Computed values

crystal & space group & system & functional & remark & result \\
\hline
β-TcCl$_{3}$ & - & two-dimensional structure, number of layers: 3 & TASK & - & mean density of states in a window of roughly ±0.2 eV centred on E$_{F}$ 0.826 states/eV per atom \\
Fe$_{6}$Pt$_{3}$PdNi$_{2}$ & P4/mmm & Cr$_\text{Fe}$ (site 1 of 3), 16.7% Cr substitution & PBEsol & - & mean density of states in a window of roughly ±0.4 eV centred on E$_{F}$ 0.900 states/eV per atom; spin polarization near E$_{F}$ -28.36 %; net μ$_{spin}$ per cell 16.38 Bohr magnetons; largest local spin magnetic moment μ$_{spin}$ 2.866 Bohr magnetons \\
Mg$_{5}$Au$_{3}$ & I4/mcm & Zn$_\text{Au}$ (next to 10 Mg), 5.56% Zn substitution & HSE06 & - & mean density of states in a window of roughly ±0.4 eV centred on E$_{F}$ 0.217 states/eV per atom \\
ordered In$_{0.8}$Al$_{0.2}$N & Cm & (010) facet, film thickness 5.1 Å & r²SCAN & - & electron affinity 4.44 eV \\
Fe$_{2}$Ni$_{5}$ & C2/m & - & EAM (force field) & - & bulk modulus 250 GPa \\
Cu$_{2}$FeSnS$_{4}$ & P$\bar{4}$2m & Sn$_\text{i}$ (q = 0), 32-atom simulation cell & HSE06 & - & net μ$_{spin}$ per cell 1.998 Bohr magnetons; largest local spin magnetic moment μ$_{spin}$ 3.457 Bohr magnetons \\
Sc$_{2}$PbHfO$_{6}$ & R3 & Cd$_\text{Sc}$ (site 2 of 2), substituted fraction x = 1/8 & r2SCAN+rVV10 & - & energy of substitution 7.64 eV \\
IrCo$_{4}$Ni$_{3}$ & P3m1 & (11$\bar{2}$0) facet, film thickness 6.3 Å & BLYP & - & mean density of states in a window of roughly ±0.2 eV centred on E$_{F}$ 1.329 states/eV per atom; spin polarization near E$_{F}$ -56.11 %; largest local spin magnetic moment μ$_{spin}$ 1.911 Bohr magnetons \\
AuInCr4S8 & F-43m & neutral Au-on-Cr antisite, 28-atom cell & HSE06 & doubtful: the moment doesn't fit the electron count, so bands are partly filled on this k-mesh & calculated E$_{LUMO}$ − E$_{HOMO}$ 0.000 eV; net μ$_{spin}$ per cell 19.5 Bohr magnetons; largest local spin magnetic moment μ$_{spin}$ 3.083 Bohr magnetons \\
As$_{2}$SSe$_{2}$ & R$\bar{3}$m & two-dimensional structure, number of layers: 2 & HSE06+D3 & - & cleavage energy E$_{cl}$ 0.26 J/m2 \\
Ni & - & Ni$_\text{i}$ (q = 0), 27-atom simulation cell & PBEsol & - & mean density of states in a window of roughly ±0.4 eV centred on E$_{F}$ 1.515 states/eV per atom; spin polarization near E$_{F}$ -56.04 %; net μ$_{spin}$ per cell 16.1 Bohr magnetons; largest local spin magnetic moment μ$_{spin}$ 0.651 Bohr magnetons \\
RuNi$_{2}$Al$_{3}$ & P$\bar{3}$m1 & Ge$_\text{Al}$ (next to 6 Ni and 2 Ru), substituted fraction x = 1/18 & r²SCAN & - & mean density of states in a window of roughly ±0.4 eV centred on E$_{F}$ 0.495 states/eV per atom \\